DFT results

Task: estimate the SCAN result for EuSiSb2 (space group P3m1, trigonal).
Answer: net spin moment 1.98 μB/atom

Q: What does WC give for carborundum (space group P-6m2, hexagonal)?
A: The density of states within about 0.2 eV of the Fermi energy is 0.277 states/eV per atom and the avg. Fermi velocity vF is 10.91 10⁵ m/s.